DFT results

We ran PET-MAD, by classical dynamics on ZnCa$_2$Ge (space group P2$_1$/m) (element: Zn, temperature: 900, vacancies: 2) (remark: an upper limit) and found that its log10 Zn self-diffusivity (or upper limit) in MD simulations with a universal machine-learned force field at T = 900 K and 2% Zn-site vacancy concentration is -8.15 cm²/s and its log₁₀ σ_Zn (ionic, 900 K, 2% of Zn sites vacant, universal-potential MD, value or upper limit) is -3.26 S/cm. We ran the study of a defect (r2SCAN, against HSE06's band edges) on a lithium interstitial (Li$_{i}$) in Ca$_3$SbBO$_3$ (space group P6$_3$/mmc) and found that its defect formation energy (DFE) with E$_F$ at the center of the band gap, under defect-favoring growth conditions is 1.09 eV and its interstitial formation energy at mid-gap (elemental reference) is 0.45 eV. We ran HSE06 on CdGa10O16 (space group R3m) and found that its bandgap calculated with spin–orbit coupling (SOC) is 3.61 eV. We ran HSE06 on MoYB$_4$ (space group Pbam) and found that its net spin moment is 0.0 Bohr magnetons per atom. When the (0001) surface of Ni$_9$NbSc$_2$ (space group P6$_3$/mmc) (slab: large) is calculated with RPBE, the energy of hydrogen adsorption with the revised Perdew–Burke–Ernzerhof (RPBE) functional is -0.766 eV, the RPBE-calculated adsorption energy E$_{ads}$ for CO is -1.97 eV and the RPBE ΔΔE_ads (H − CO) is 1.21 eV. When silver hollandite (Mn$_4$AgO$_8$) is calculated with HSE06, the mean atomic volume is 11 Å3/atom. We ran HSE06 on RuScSr$_2$O$_6$ (space group C2/m) and found that its computed energy band gap is 2.0 eV. We ran r2SCAN on DyTb (space group P$\bar{6}$m2) and found that its K$_0$ is 41 GPa. When Ir$_{31}$W (space group Pm$\bar{3}$m) (spin-paired calculation) is calculated with r2SCAN, the formation energy from the elements is 0.0 eV atom⁻¹. We ran band alignment in G0W0 (on r2SCAN's bands) on the (100) surface of HoO$_4$N (space group Aem2) (remark: 4f levels left out) and found that its quasiparticle ionisation energy (IE) from G_0W_0 is 9.65 eV and its E$_{vac}$ − E$_{CBM}$ (G0W0, most stable face) is 3.73 eV. We ran r2SCAN on the (0001) surface of AlB2-type LuB2 (space group P6/mmm) and found that its specific surface energy is 3.2 J/m^2. We ran r2SCAN on PtCa$_{16}$Si$_7$O$_{32}$ (space group Cm) and found that its ρ is 3.30 g/cm³ and its E$_{coh}$ is 6.04 eV atom⁻¹. We ran r2SCAN+rVV10 on the (100) surface of NbCoO$_4$ (space group I4$_1$md) and found that its ionisation energy I at the semilocal level is 7.11 eV and its semi-local DFT electron affinity (EA) is 5.75 eV. We ran r2SCAN on InCdPS (space group I2$_1$2$_1$2$_1$) and found that its formation energy from the elements is -0.5 eV atom⁻¹. We ran a hydrogen-like model (on r2SCAN+rVV10's band mass) on C on Sb's site in CuAu-ordered InGaSb2 (space group P-4m2) (remark: a hydrogen-like estimate) and found that its depth of the deepest carbon defect level is 0.02 eV and its carbon acceptor ionization energy is 0.02 eV. When the (110) surface of AlNaO$_2$ (space group Pna2$_1$) is calculated with r2SCAN+rVV10, the specific surface energy is 1.5 J/m^2.